{"compound": "MgV3Fe8", "space_group": "R3m", "method": "DFT-r2SCAN", "remark": "doubtful", "theoretical bandgap energy [eV]": 0.00}
{"compound": "bcc Zr", "method": "DFT-HSE06", "theoretical bandgap energy [eV]": 0.00, "expt.": "band gap = 0 eV (β (bcc), metallic, no gap)"}
{"compound": "Ag4CuCl5", "space_group": "R3m", "system": "biaxially strained by +0.8% in the (0001) plane", "method": "DFT-HSE06", "theoretical bandgap energy [eV]": 2.08}
{"compound": "ordered HgSnS1.5Te0.5", "space_group": "P4mm", "method": "DFT-HSE06", "theoretical bandgap energy [eV]": 0.00}
{"compound": "Nb5Ge3", "space_group": "I4/mcm", "method": "r²SCAN+D3(BJ)-ATM", "theoretical bandgap energy [eV]": 0.00, "expt.": "band gap = 0 eV (a metal, no gap)"}
{"compound": "Ru3Ir2PdNi6", "space_group": "Pmm2", "system": "constrained to the Fe3Ir2PdNi6 lattice", "method": "DFT-PBEsol", "theoretical bandgap energy [eV]": 0.00}
{"compound": "ordered Li0.5Na0.5BiTe2", "space_group": "P2/m", "method": "DFT-HSE06", "theoretical bandgap energy [eV]": 1.58}
{"compound": "InNbO4", "space_group": "P2/c", "system": "+1.5% uniaxial strain along [010]", "method": "GW (G₀W₀@HSE06)", "remark": "doubtful: the step to a band edge, which was taken from another method's bands, may not hold here", "theoretical bandgap energy [eV]": 5.27}